DFT results

formula & space group & system & method & remark & surface energy per unit area [J/m^2] \\
\hline
(010) FeNb$_8$ surface & Fmmm & 9.7 Å film & r2SCAN meta-GGA & - & 2.4 \\
(10$\bar{1}$0) Al$_3$CuMg$_3$Ge$_2$ surface & P$\bar{6}$2m & 5.8 Å film & PET-OMat-S (machine-learned potential) & - & 0.8 \\
(10$\bar{1}$1) Zn$_2$Cu$_2$PdTi$_2$ surface & R$\bar{3}$m & 3.6 Å film & PBEsol+SOC & - & 1.9 \\
(100) Li$_2$RbF$_3$ surface & I4/mmm & 5.8 Å film & DFT (PBEsol) & - & 0.4 \\
(001) GaMg$_8$ surface & I4/mmm & 6.6 Å film & MACE-MPA-0 (machine-learned potential) & - & 0.7 \\
(001) Cu$_2$ScSi surface & Cmcm & 12.6 Å film & r2SCAN+D3(BJ)-ATM & doubtful: it includes the strain energy of another functional's geometry & 2.1 \\
(001) WYN$_2$ surface & Pnma & 10.4 Å film & r2SCAN meta-GGA & - & 2.4 \\
(010) TiY$_5$N$_6$ surface & C2/m & 10.1 Å film & HISS+SOC & doubtful: it includes the strain energy of another functional's geometry & 1.9 \\
(110) MoV surface & Fd$\bar{3}$m & 4.3 Å film & r2SCAN+D3(BJ)-ATM & - & 3.2 \\
(10$\bar{1}$0) Mo$_2$HfN$_3$ surface & P6$_3$22 & 8.7 Å film & HISS & doubtful: it includes the strain energy of another functional's geometry & 2.6 \\
(100) In$_3$MgSr surface & I$\bar{4}$m2 & 9.3 Å film & HISS & doubtful: it includes the strain energy of another functional's geometry & 0.8 \\
(11$\bar{2}$0) NbCrCN surface & R3m & 4.6 Å film & PET-OMat-S (machine-learned potential) & - & 2.4 \\
(110) AgTi$_2$Zr$_3$ surface & P4/mmm & 10.8 Å film & HSE06 hybrid DFT & doubtful: it includes the strain energy of another functional's geometry & 1.6 \\
(100) PdRbCsSe$_2$ surface & Imm2 & 11.5 Å film & rev-vdW-DF2 & doubtful: it includes the strain energy of another functional's geometry & 0.7 \\
(100) PdRb$_2$H$_4$ surface & P4$_2$/mnm & 5.8 Å film & AM05 & doubtful: it includes the strain energy of another functional's geometry & 0.2 \\
(110) AlAg$_2$Pd$_2$ surface & I4/mmm & 6.1 Å film & HSEsol & doubtful: it includes the strain energy of another functional's geometry & 1.4 \\
(110) MoTaO$_4$ surface & I4$_1$md & 9.7 Å film & DFT-LDA & doubtful: it includes the strain energy of another functional's geometry & 1.6 \\
(10$\bar{1}$0) CoAgRb$_2$Cl$_6$ surface & P$\bar{3}$m1 & 17.8 Å film & PET-OMat-S (machine-learned potential) & - & 0.1 \\
(001) Ni$_2$Ti$_3$Si$_4$ surface & C2/m & 13.6 Å film & HSE06 hybrid DFT & doubtful: it includes the strain energy of another functional's geometry & 1.8 \\
Mg8ScPt6 & R-3 & (0001) surface, 10.8 Å film & DFT (PBEsol) & - & 1.0 \\
(10$\bar{1}$0) CrHf$_2$B$_6$ surface & P6/mmm & 18.4 Å film & DFT (PBEsol) & - & 3.3 \\
(10$\bar{1}$0) In$_3$Se surface & R$\bar{3}$m & 4.5 Å film & r2SCAN meta-GGA & - & 0.4 \\
(001) AlPd$_2$ surface & Pnma & 15.6 Å film & HSE03 & doubtful: it includes the strain energy of another functional's geometry & 1.7 \\
(100) Ag$_5$PdBa$_6$ surface & Cmmm & 8.4 Å film & r2SCAN+D3(BJ)-ATM & - & 0.6 \\
(110) B2 RuTi surface & - & 12.9 Å film & DFT (PBEsol) & - & 2.8 \\
Nb3N2 & R-3c & (0001) surface, 10.3 Å film & HSE06 hybrid DFT & doubtful: it includes the strain energy of another functional's geometry & 2.7 \\
Ca3Ag2Zn & P4/mmm & (101) surface, 13.8 Å film & DFT (PBEsol) & - & 0.9 \\
(10$\bar{1}$1) Ru$_5$Cr$_8$ surface & R$\bar{3}$m & 7.9 Å film & mBEEF & doubtful: it includes the strain energy of another functional's geometry & 2.9 \\
CsSnF$_3$ (cesium tin fluoride) & Pnma & (010) surface, 4.5 Å film & DFT (PBEsol) & - & 0.1 \\
(110) Ga$_2$InSb$_3$ surface & Cmc2$_1$ & 8.6 Å film & vdW-DF-cx & doubtful: it includes the strain energy of another functional's geometry & 0.5 \\
(11$\bar{2}$0) MnNaRb$_2$H$_6$ surface & P$\bar{3}$m1 & 8.9 Å film & rev-vdW-DF2 & doubtful: it includes the strain energy of another functional's geometry & 0.3 \\
(10$\bar{1}$0) SnFe$_3$Hf$_2$ surface & P6$_3$/mmc & 4.4 Å film & DFT (PBEsol) & - & 2.6 \\